Computed values

With PBEsol, we obtain for TaTi3Si4 (space group Pmmm) (-3% [001] uniaxial strain, lateral dimensions fixed) a mean NN distance of 2.540 Å, a minimum first-shell distance around Si of 2.519 Å and a d_max from Si to its first coordination shell of 2.862 Å. Calculations on InAlB2N4 (space group P-6m2) (at the lattice parameters of GaAlB2N4) with rev-vdW-DF2 yield a mean NN distance of 1.681 Å and a mean In-site bond distance (CN = 3) of 1.681 Å. With PBE, we obtain for SiGe7 (space group Pmm2) (applied [100]–[010] shear of +2.25%) a mean NN distance of 2.465 Å, a minimum first-shell distance around Si of 2.439 Å and a d_max from Si to its first coordination shell of 2.451 Å. Calculations on W3Re (space group R-3m) (at the lattice parameters of W3Mn) with LDA yield a mean NN distance of 2.641 Å and a mean Re-site bond distance (CN = 8) of 2.647 Å. With PBEsol, we obtain for RuCo2NiSi8 (space group Pmmm) (applied [010]–[100] shear of +1.2%) a mean NN distance of 2.312 Å, a minimum first-shell distance around Ni of 2.327 Å and a d_max from Ni to its first coordination shell of 2.349 Å. Calculations on RuFeTe2Se2 (space group P2/m) ((100) plane strained biaxially by +1.5%, remaining dimensions unchanged) with PBE (remark: doubtful) yield a mean NN distance of 2.503 Å, a minimum first-shell distance around Fe of 2.456 Å and a d_max from Fe to its first coordination shell of 2.552 Å. Calculations on BaSrTi2O6 (space group Fm-3m) (+4.5% biaxial strain in the (001) plane, other dimensions held) with PBE yield a mean NN distance of 2.208 Å, a minimum first-shell distance around O of 1.994 Å and a d_max from O to its first coordination shell of 2.084 Å. Calculations on cubic perovskite PbTiO3 (at the lattice parameters of BaTiO3) with PBEsol yield a mean NN distance of 2.151 Å and a mean Pb-site bond distance (CN = 12) of 2.809 Å. Calculations on a freestanding sheet of CoSe with PBE yield a mean NN distance of 2.307 Å, a thickness d from the bottommost to the topmost atom of 2.700 Å, a unit-cell parameter a of 3.741 Å and a mean Co-site bond distance (CN = 8) of 2.476 Å. Calculations on a freestanding sheet of MoS2 (uniaxial strain of +1% parallel to the shortest primitive vector) with PBE yield a mean NN distance of 2.410 Å, a thickness d from the bottommost to the topmost atom of 3.118 Å, a minimum first-shell distance around S of 2.410 Å, a d_max from S to its first coordination shell of 2.419 Å and a transverse in-plane strain ε_trans of -0.248 %. With LDA, we obtain for La2ScAlO6 (space group P4/mmm) (at the lattice parameters of La2FeAlO6) a mean NN distance of 1.994 Å and a mean Sc-site bond distance (CN = 6) of 1.911 Å. Calculations on corundum-type In2O3 ((0001) plane strained biaxially by +2%, remaining dimensions unchanged) with PBEsol yield a mean NN distance of 2.162 Å, a minimum first-shell distance around In of 2.162 Å and a d_max from In to its first coordination shell of 2.283 Å. With rev-vdW-DF2, we obtain for NiZnO4 (space group Amm2) (at the lattice parameters of NiCdO4) a mean NN distance of 1.978 Å and a mean Zn-site bond distance (CN = 6) of 2.146 Å. Calculations on a freestanding sheet of Sc2P2SeS3Te2 with PBEsol yield a mean NN distance of 2.375 Å, a thickness d from the bottommost to the topmost atom of 6.502 Å, a unit-cell parameter a of 7.613 Å and a unit-cell edge length b of 13.49 Å. Calculations on Mo4Se7Te (space group Cm) (+2% [001] uniaxial strain, lateral dimensions fixed) with r²SCAN+D3(BJ) yield a mean NN distance of 2.547 Å, a minimum first-shell distance around Te of 2.701 Å and a d_max from Te to its first coordination shell of 2.716 Å. Calculations on a freestanding sheet of GeSc2Te4 with PBEsol yield a mean NN distance of 2.823 Å, a thickness d from the bottommost to the topmost atom of 10.73 Å, a unit-cell parameter a of 4.021 Å and a mean Sc-site bond distance (CN = 6) of 2.897 Å.